Cu5In (space group #65), (100) face, slab thickness = 7.6 Å by r²SCAN+SOC (remark: doubtful) -> density of states within about 0.2 eV of the Fermi energy 0.333 states/eV per atom
Ti2TaRh3 (space group #123) by vdW-DF-C09 -> density of states within about 0.2 eV of the Fermi energy 0.985 states/eV per atom
Co2AlSi, (110) film, about 8 Å thick (on the ordered crystal's own axes), with In for the outermost Al by HSE06 hybrid DFT -> density of states within about 0.2 eV of the Fermi energy 0.283 states/eV per atom, largest atomic spin magnetic moment 1.135 Bohr magnetons
FePt2Ni8 (space group #12), (100) face, slab thickness = 18.5 Å by HISS (remark: doubtful: the cells may be in different spin or electronic states, so their differences needn't come from the stated change) -> density of states within about 0.2 eV of the Fermi energy 0.227 states/eV per atom, spin polarization near the Fermi level 5.01 %, largest atomic spin magnetic moment 3.309 Bohr magnetons
Y6C2PS3 (space group #12), (010) face, slab thickness = 11.3 Å by HSE12 -> density of states within about 0.2 eV of the Fermi energy 0.366 states/eV per atom
BaSbAs (space group P3m1), (11-20) surface, 12.0 Å film by DFT (PBEsol) -> density of states within about 0.2 eV of the Fermi energy 0.392 states/eV per atom
Ca2Pd2Ga (space group C2/c), (100) surface, 4.8 Å film by DFT (PBEsol) (remark: doubtful) -> density of states within about 0.2 eV of the Fermi energy 0.567 states/eV per atom
Sc2ZrGa2, (101)-oriented film, thickness: approx. 12 Å, indexing: ordered cell, substitution: Al for outermost Ga by HSE06 hybrid DFT -> density of states within about 0.2 eV of the Fermi energy 0.677 states/eV per atom